Task: estimate the MACE-MPA-0 (machine-learned potential) result for InNbO$_3$ (R3m).
Answer: lowest optical phonon frequency at Γ (imaginary shown as negative) 81.85 1/cm

Q: What does r2SCAN meta-GGA give for HfCo$_2$In (Fm$\bar{3}$m) (remark: without LO-TO splitting)?
A: The highest-frequency Γ mode without LO–TO splitting is 209 1/cm.

Task: estimate the r2SCAN meta-GGA result for CrMo$_2$Fe$_6$Si$_3$ (Immm) (remark: doubtful: it relaxed to a cell whose proportions differ from the given one's by over 8%; without LO-TO splitting).
Answer: highest-frequency Γ mode without LO–TO splitting 353 1/cm

Task: estimate the r2SCAN meta-GGA result for In$_2$AlBN$_4$ (I$\bar{4}$) (uniaxial [110] strain of +1%).
Answer: E$_{strained}$ − E$_{unstrained}$ 0.870 meV per atom and stress along the uniaxial loading direction (positive for tension) 2.611 GPa

Q: What does DFT (PBEsol) give for NbWRuC3 (Amm2)?
A: The E$_f$ is -0.04 eV atom⁻¹.

Q: What does DFT (PBEsol) give for BeCdHg$_2$Te$_4$ (P$\bar{4}$2m)?
A: The E$_f$ is -0.23 eV atom⁻¹.

Q: What does r2SCAN meta-GGA give for CsK$_2$Br$_3$ (Immm) (remark: without LO-TO splitting)?
A: The highest-frequency Γ mode without LO–TO splitting is 120 1/cm.

Q: What does SCAN give for Zr$_2$RuRh (Fm$\bar{3}$m)?
A: The E$_f$ is -0.81 eV atom⁻¹.